Within ωB97M-V//PBE0-D3(BJ), the gas-phase reaction SiMe3(OiPr) → SiHMe3 + Me2CO (remark: not checked against measurements) is found to have a heat of reaction at 298 K (ΔH, negative if exothermic) of 155.0 kJ mol⁻¹, a free energy change ΔG for the reaction at 298 K, 1 bar of 103 kJ mol⁻¹, a free energy change ΔG for the reaction at 500 K, 1 bar of 67 kJ mol⁻¹ and a free energy change ΔG for the reaction at 700 K, 1 bar of 31 kJ mol⁻¹.
Within HSE06 on r²SCAN geometries, an In atom (bonded to 5 O; 3.93 Å from the defect) at an O vacancy (charge +2; the missing O was bonded to 3 Ga and 1 Zn; nearest metals Ga at 2.1 Å, Zn at 2.3 Å, Ga at 2.4 Å, Ga at 2.4 Å and Ga at 3.1 Å) in amorphous InGaZnO4 with a low mass density of 5.53 g cm⁻³ (remark: such values missed their lab check, which had only other elements; a learned potential made the glass) is found to have a ¹¹⁵In quadrupolar coupling constant C_Q of 84 MHz.
An O atom (bonded to 4 In at 2.17 to 2.37 Å) in indium zinc oxide (amorphous, 1 In per 2 Zn) (defect-free, quenched sample 2) was studied in HSE06 on r²SCAN geometries (remark: such values missed their lab check; a learned potential made the glass), where its C_Q(¹⁷O) equals 4.78 MHz.
A C atom (in C9H15Pt; bonded to 2 H and C, and to Ir of the surface) of the adsorbed product of the step Pt(MeCp)Me3 → C9H15Pt* + H* (Pt(MeCp)Me3 dissociates at a C-H bond of the ring's methyl) on Ir(111) (clean surface) (coverage 0.98 per nm²) was studied in r²SCAN ΔSCF on r²SCAN+rVV10 geometries (remark: not checked against measurements; the product may have lower forms), where its core-level C 1s binding-energy shift (relative to C bonded to 3 H and C in gaseous Pt(MeCp)Me3, after adding the adsorbate-free surface's work function) equals -1.47 eV, its initial-state part of the C 1s shift (relative to C bonded to 3 H and C in gaseous Pt(MeCp)Me3, after adding the adsorbate-free surface's work function) equals 1.64 eV and its final-state (screening) part of the C 1s shift (relative to C bonded to 3 H and C in gaseous Pt(MeCp)Me3, after adding the adsorbate-free surface's work function) equals -3.11 eV.
Within ωB97X-D3(BJ), gaseous CrO2Cl(NH2)⁺ (doublet, cation of: amidochlorodioxochromium) is found to have a zero-point energy of 0.909 eV, a lowest harmonic vibrational frequency of 113 cm^-1 and a largest harmonic wavenumber of 3542 cm^-1.
Within RPBE//rev-vdW-DF2, the splitting of surface-bound Al(CH3CH(CH2)CH3)Br into adsorbed Al(CH3CH(CH2)CH3) and one bromine adatom on an Al3Ta(110) slab terminated by aluminum is found to have an E_a from the adsorbed reactant of 0.33 eV.
Within HSE06-D3(BJ)//r²SCAN+rVV10, the etch step (*Si)SiH3 + HCl(g) → *SiH + SiH3Cl(g) (HCl breaking the last Si-Si back bond) on (111) surface of silicon with one H atop every top-layer Si atom (1.15 nm² cell) (remark: r2SCAN+rVV10 missed its lab check on barriers) is found to have an intrinsic barrier from the adsorbed state of 1.42 eV, a saddle-point energy relative to the separated reactants of 1.25 eV, a reverse activation energy from the adsorbed products of 1.93 eV and an overall barrier height with desorption, max(E_j − E_i) for state j after state i of 1.42 eV.
Within B2GP-PLYP-D3(BJ)//ωB97X-D3(BJ), the gas-phase dissociative ionization e⁻ + B(OEt) → B⁺ + OEt + 2 e⁻ (remark: not checked against measurements; a structure keeps a stray imaginary mode) is found to have a thermochemical onset at 0 K of 14.67 eV.
Within rev-vdW-DF2, an adlayer of CH3O on Ni(111) (0.85 nm² cell) (remark: not checked against measurements) is found to have a mean formation energy per adsorbate at 9.4 per nm², referenced to CH4(g), H2O(g) and H2(g) of 1.07 eV and a mean formation energy per adsorbate at 10.6 per nm², referenced to CH4(g), H2O(g) and H2(g) of 1.26 eV.
Within detailed balance with unit sticking on optB88-vdW//rev-vdW-DF2, SiHBr3* on Si-terminated NbSi2(10-12) (remark: the same calculation in rev-vdW-DF2 missed its lab check on binding energies; some starts fell apart, so it may be short-lived) is found to have a log10 of the rate constant for desorption in s⁻¹ at 200 °C of 11.2, a log10 of the rate constant for desorption in s⁻¹ at 300 °C of 12.1 and a log10 of the rate constant for desorption in s⁻¹ at 400 °C of 12.7.
Within r²SCAN+rVV10, one H2O molecule in a-SiC:H (42 at.% H, Si40C44H60) (at one cell's lowest site, centred 2.52 Å from the nearest atom of the undisturbed glass, closest contact H to H 1.72 Å, at rest) (remark: the glass is a bond-switching model) is found to have a net molecular charge (Bader) of -0.04 e, a longest molecular bond length of 0.971 angstrom, a max. atomic displ. (host atoms) of 0.10 angstrom and an energy cost of deforming the glass of 0.01 eV.
Trimethoxy(propyl)silane adsorbed on amorphous MoO3 with 4.1 × 10¹⁴ OH/cm² (model of Mo native oxide) (1.46 nm² cell) was studied in r²SCAN+rVV10 (remark: one patch of a glass that a learned potential made), where its adsorption-induced change in cell dipole moment, positive with the positive end outward equals 0.37 e Å, its zero-point correction to the adsorption energy, ΔE_ZPE equals 0.04 eV and its harmonic ΔS of adsorption at 250 °C and 1 bar equals -223 J/(mol K).